Calculations on Ca on Ga's site next to Si on Ga's site in wurtzite GaN (space group P63mc) (charge +1, spin 1/2, about C1 symmetry, nucleus: Ca with 4 N at 2.20 to 2.26 Å, part of the defect, 2.26 Å from the atom with the most spin) with HSE (remark: the isotropic part lacks core polarization) yield an isotropic ⁴³Ca hyperfine coupling a of -16.1 MHz and an anisotropic ⁴³Ca hyperfine constant b (A∥ = a + 2b) of -6.83 MHz.
With DD-PBE0 on HSE06 geometries, we obtain for the Ca_Al-C_Al associate in alpha-Al2O3 (charge -3, spin 1/2, about C1 symmetry, nucleus: Ca with 6 O at 2.06 to 2.40 Å and 1 C at 2.75 Å, part of the defect, 2.75 Å from the atom with the most spin) (remark: the isotropic part lacks core polarization) an isotropic ⁴³Ca hyperfine coupling a of 0.64 MHz and an anisotropic ⁴³Ca hyperfine constant b (A∥ = a + 2b) of -0.13 MHz.
Calculations on Ca on Hf's site next to S on O's site in monoclinic HfO2 (space group P21/c) (charge -1, spin 1/2, on the O site with 3 Hf at a mean 2.08 Å, about C1 symmetry, nucleus: Ca with 6 O at 2.19 to 2.40 Å and 1 S at 2.90 Å, part of the defect, 2.9 Å from the atom with the most spin) with r2SCAN on HSE06 geometries (remark: this charge is never the stable one; the isotropic part lacks core polarization) yield an isotropic ⁴³Ca hyperfine coupling a of -2.11 MHz and an anisotropic ⁴³Ca hyperfine constant b (A∥ = a + 2b) of -0.98 MHz.
Calculations on the Zn_Ga-Ca_Ga associate in β-Ga2O3 (space group C2/m, no. 12) (charge -1, spin 1/2, on the Ga site with 4 O at a mean 1.84 Å and the Ga site with 6 O at a mean 2.00 Å, about C1 symmetry, nucleus: Ca with 6 O at 2.18 to 2.32 Å, part of the defect, 2.24 Å from the atom with the most spin) with HSE (remark: the isotropic part lacks core polarization) yield an isotropic ⁴³Ca hyperfine coupling a of 2.98 MHz and an anisotropic ⁴³Ca hyperfine constant b (A∥ = a + 2b) of -0.18 MHz.
Calculations on Ca on Al's site next to a vacancy of N in wurtzite AlN (space group P63mc) (charge -1, spin 1/2, about C1 symmetry, nucleus: Ca with 4 N at 2.20 to 2.95 Å, part of the defect, 2.94 Å from the atom with the most spin) with DD-PBE0 on HSE06 geometries (remark: the isotropic part lacks core polarization) yield an isotropic ⁴³Ca hyperfine coupling a of -2.14 MHz and an anisotropic ⁴³Ca hyperfine constant b (A∥ = a + 2b) of -3.15 MHz.
Calculations on the V_O-Ca_Zr associate in baddeleyite (ZrO2) (charge +1, spin 1/2, on the O site with 3 Zr at a mean 2.09 Å, about C1 symmetry, nucleus: Ca with 6 O at 2.21 to 2.33 Å, part of the defect, 2.27 Å from the atom with the most spin) with PBEsol on HSE06 geometries (remark: this charge is never the stable one; the isotropic part lacks core polarization) yield an isotropic ⁴³Ca hyperfine coupling a of 2.01 MHz and an anisotropic ⁴³Ca hyperfine constant b (A∥ = a + 2b) of -0.48 MHz.
With r2SCAN on HSE06 geometries, we obtain for Ca_Si in 4H-SiC (4H polytype, charge +1, spin 3/2, on the quasi-cubic site of Si, about Cs symmetry, nucleus: Ca with 5 C at 2.24 to 2.98 Å, part of the defect, 2.25 Å from the atom with the most spin) (remark: a state with opposed spins is lower; the ground state is unsure; the isotropic part lacks core polarization) an isotropic ⁴³Ca hyperfine coupling a of -3.59 MHz and an anisotropic ⁴³Ca hyperfine constant b (A∥ = a + 2b) of 0.49 MHz.